DFT results

Calculations on hafnium diboride (HfB2) [P6/mmm, #191] (lattice fixed to that of NbB2) with PW91 yield a density of states within about 0.2 eV of the Fermi energy of 0.092 states/eV per atom. With LDA, we obtain for CoNiAl2 [P4/mmm, #123] (+1.2% isotropic strain within the (100) plane) a density of states within about 0.2 eV of the Fermi energy of 0.546 states/eV per atom, a Fermi-surface average of vF of 3.965 10⁵ m/s, an elastic strain energy of 2.131 meV/atom and a ⟨σ∥⟩ (tension positive) of 2.837 GPa. Calculations on WC-type tantalum monoarsenide (-3% isotropic strain within the (0001) plane) with optB88-vdW yield a density of states within about 0.2 eV of the Fermi energy of 0.110 states/eV per atom, an elastic strain energy of 24.55 meV/atom and a ⟨σ∥⟩ (tension positive) of -7.627 GPa. With vdW-DF-cx, we obtain for CaAu2Si2 [I4/mmm] a density of states within about 0.2 eV of the Fermi energy of 0.280 states/eV per atom. Calculations on CaSn [Cmcm, #63] (lattice fixed to that of CaAg) with r²SCAN yield a density of states within about 0.2 eV of the Fermi energy of 0.558 states/eV per atom. Calculations on K2TaBiO6 [P4/mmm, #123] with GGA-PBEsol yield a density of states within about 0.2 eV of the Fermi energy of 0.257 states/eV per atom. Calculations on RhCu2Al3 [Fmm2, #42] with GGA-PBEsol yield a density of states within about 0.2 eV of the Fermi energy of 0.382 states/eV per atom. With r²SCAN, we obtain for ZrMoN2 [P-6m2, #187] (at 7.5 gigapascals) a density of states within about 0.2 eV of the Fermi energy of 0.369 states/eV per atom. With WC, we obtain for Ta2VMoC2 [P3m1, #156] a density of states within about 0.2 eV of the Fermi energy of 0.433 states/eV per atom. With optB88-vdW, we obtain for VNb2TaC4 [R3m, #160] (uniaxially strained by +1.5% along [0001], zero transverse strain) a density of states within about 0.2 eV of the Fermi energy of 0.414 states/eV per atom. Calculations on CoNi2Si6 [Immm, #71] with LDA yield a density of states within about 0.2 eV of the Fermi energy of 0.155 states/eV per atom. Calculations on stannous sulfide (SnS) [P63/mmc, #194] with RPBE yield a density of states within about 0.2 eV of the Fermi energy of 0.078 states/eV per atom. Calculations on L12 PdAu3 [Pm-3m, #221] with r²SCAN yield a density of states within about 0.2 eV of the Fermi energy of 0.293 states/eV per atom and a Fermi-surface average of vF of 9.019 10⁵ m/s. Calculations on SrFeCO2 [P4/mmm] (+1.2% biaxial strain in the (100) plane) with GGA-PBEsol yield a density of states within about 0.2 eV of the Fermi energy of 0.385 states/eV per atom, an electron spin polarization in an energy window around EF of -6.43 %, a largest on-site spin moment of 2.087 μB, an elastic strain energy of 2.770 meV/atom and a ⟨σ∥⟩ (tension positive) of 3.330 GPa. Calculations on Ga2SbI [P-6m2, #187] with LDA yield a density of states within about 0.2 eV of the Fermi energy of 0.425 states/eV per atom. Calculations on WTaSe2Te2 [P3m1] (at 2 GPa) with optB88-vdW yield a density of states within about 0.2 eV of the Fermi energy of 0.509 states/eV per atom.